{"compound": "Os3LaO9", "space_group": "No. 165", "method": "HSE06", "largest local moment [μ_B]": 1.16, "J_s [T]": 0.00}
{"compound": "Al3Pd2Fe", "space_group": "No. 123", "method": "r2SCAN", "largest local moment [μ_B]": 1.56, "J_s [T]": 0.00, "magnitude of the spin polarization at the Fermi level [%]": 0.00, "FM stabilisation energy against the most favourable competing order [meV per magnetic atom]": -204}
{"compound": "RuNpMgO6", "space_group": "No. 59", "method": "r2SCAN", "remark": "the magnetic order is undecided", "largest local moment [μ_B]": 1.16, "J_s [T]": 0.06, "magnitude of the spin polarization at the Fermi level [%]": 47}
{"compound": "AlPtMn2", "space_group": "No. 59", "method": "r2SCAN", "largest local moment [μ_B]": 3.72, "J_s [T]": 0.00, "magnitude of the spin polarization at the Fermi level [%]": 0.00, "FM stabilisation energy against the most favourable competing order [meV per magnetic atom]": -130}
{"compound": "RuGa2O6", "space_group": "No. 14", "method": "r2SCAN", "remark": "the magnetic order is undecided", "largest local moment [μ_B]": 0.94, "J_s [T]": 0.00}
{"compound": "LaAgRuO4", "space_group": "Pmc21", "method": "r2SCAN", "remark": "the magnetic order is undecided", "largest local moment [μ_B]": 1.08, "J_s [T]": 0.23, "magnitude of the spin polarization at the Fermi level [%]": 100, "FM stabilisation energy against the most favourable competing order [meV per magnetic atom]": 3}
{"compound": "AlNiNb6", "space_group": "No. 200", "method": "r2SCAN", "largest local moment [μ_B]": 0.48, "J_s [T]": 0.15, "magnitude of the spin polarization at the Fermi level [%]": 13}
{"compound": "SnFeNiMgSe4", "space_group": "No. 6", "method": "r²SCAN+rVV10", "largest local moment [μ_B]": 3.16, "J_s [T]": 0.00, "magnitude of the spin polarization at the Fermi level [%]": 0.00, "FM stabilisation energy against the most favourable competing order [meV per magnetic atom]": -203}
{"compound": "CaBiFeO4", "space_group": "Pc", "method": "r²SCAN+U", "largest local moment [μ_B]": 3.84, "J_s [T]": 0.00, "FM stabilisation energy against the most favourable competing order [meV per magnetic atom]": -255}
{"compound": "MnSr2S3", "space_group": "No. 62", "method": "r2SCAN", "largest local moment [μ_B]": 4.06, "J_s [T]": 0.00, "FM stabilisation energy against the most favourable competing order [meV per magnetic atom]": -67.7}
{"compound": "Al2Mn3ReGe2", "space_group": "No. 115", "method": "r2SCAN", "largest local moment [μ_B]": 3.39, "J_s [T]": 0.17, "magnitude of the spin polarization at the Fermi level [%]": 6, "FM stabilisation energy against the most favourable competing order [meV per magnetic atom]": -38}
{"compound": "TiNiYS5", "space_group": "No. 2", "method": "r²SCAN+rVV10", "largest local moment [μ_B]": 1.25, "J_s [T]": 0.00, "FM stabilisation energy against the most favourable competing order [meV per magnetic atom]": -21}
{"compound": "MnSr2OS3", "space_group": "No. 2", "method": "r2SCAN", "largest local moment [μ_B]": 4.06, "J_s [T]": 0.00, "FM stabilisation energy against the most favourable competing order [meV per magnetic atom]": -72}
{"compound": "sederholmite (NiSe)", "method": "r²SCAN+rVV10", "largest local moment [μ_B]": 1.11, "J_s [T]": 0.00, "FM stabilisation energy against the most favourable competing order [meV per magnetic atom]": -161}
{"compound": "HfSc2MnSe6", "space_group": "No. 163", "method": "r²SCAN+rVV10", "largest local moment [μ_B]": 4.34, "J_s [T]": 0.00, "FM stabilisation energy against the most favourable competing order [meV per magnetic atom]": -20}
{"compound": "WZn2O4", "space_group": "No. 91", "method": "r²SCAN+U", "largest local moment [μ_B]": 0.90, "J_s [T]": 0.00, "FM stabilisation energy against the most favourable competing order [meV per magnetic atom]": -106}
{"compound": "Ni2CoP", "space_group": "No. 62", "method": "r²SCAN+rVV10", "largest local moment [μ_B]": 1.51, "J_s [T]": 0.46, "magnitude of the spin polarization at the Fermi level [%]": 1, "FM stabilisation energy against the most favourable competing order [meV per magnetic atom]": 7}
{"compound": "V2Ti4MgLiN8", "space_group": "No. 21", "method": "r2SCAN", "largest local moment [μ_B]": 1.17, "J_s [T]": 0.00, "magnitude of the spin polarization at the Fermi level [%]": 0.00, "FM stabilisation energy against the most favourable competing order [meV per magnetic atom]": -125}
{"compound": "MoNi2O6", "space_group": "No. 21", "method": "r²SCAN+U", "largest local moment [μ_B]": 1.70, "J_s [T]": 0.00, "FM stabilisation energy against the most favourable competing order [meV per magnetic atom]": -25}
{"compound": "VAlBO5", "space_group": "No. 14", "method": "r²SCAN+U", "remark": "the magnetic order is undecided", "largest local moment [μ_B]": 0.74, "J_s [T]": 0.14, "FM stabilisation energy against the most favourable competing order [meV per magnetic atom]": -1}
{"compound": "SnCrSrAs2", "space_group": "No. 166", "method": "r²SCAN+rVV10", "remark": "the magnetic order is undecided", "largest local moment [μ_B]": 3.54, "J_s [T]": 0.37, "magnitude of the spin polarization at the Fermi level [%]": 90, "FM stabilisation energy against the most favourable competing order [meV per magnetic atom]": 0.0}
{"compound": "IrFe2MnO6", "space_group": "No. 24", "method": "r²SCAN+U", "largest local moment [μ_B]": 3.95, "J_s [T]": 0.11, "FM stabilisation energy against the most favourable competing order [meV per magnetic atom]": -76}
{"compound": "Mg3Fe9O16", "space_group": "P2", "method": "r²SCAN+U", "largest local moment [μ_B]": 3.94, "J_s [T]": 0.16, "FM stabilisation energy against the most favourable competing order [meV per magnetic atom]": -213}
{"compound": "Mn7Mg8Li31N28", "space_group": "No. 1", "method": "r²SCANh", "remark": "the magnetic order is undecided", "largest local moment [μ_B]": 1.58, "J_s [T]": 0.19, "FM stabilisation energy against the most favourable competing order [meV per magnetic atom]": 2}